{"compound": "CdF6KRb2", "space_group": "P-1, triclinic", "method": "HSE", "computed least direct gap [eV]": 0.63}